{"formula": "cubic BAs", "sg": "F-43m, no. 216", "case": "V_B-C_As complex, charge 0, C3v symmetry", "xc": "HSE06 at r2SCAN's lattice", "remark": "another spin is lower in r2SCAN", "C–B separation averaged over 3 neighbours of the defect's carbon atom (64-site supercell, single-k-point sampling) [Å]": 1.626}